PtSiGe [P42/mmc, No. 131] | MACE-MPA-0 (machine-learned potential) | energy relative to the ordered P4/nmm structure: 64.52 meV/atom